First-principles data

## monoclinic HfO2 (space group P21/c), F on O's site next to a vacancy of O, on the O site with 3 Hf neighbours at a mean 2.08 Å and the O site with 3 Hf neighbours at a mean 2.08 Å, net spin 0 μB at charge +3 and 1 μB at charge +2
r²SCAN results
remark: the pair isn't bound at some charges; the host also self-traps holes; such barriers missed their lab check, and real ones can be far lower
classical hole capture barrier at charge +2 from the configuration coordinate diagram: 0.50 eV
ΔE_b for h⁺ capture (Marcus), initial charge state +2: 0.44 eV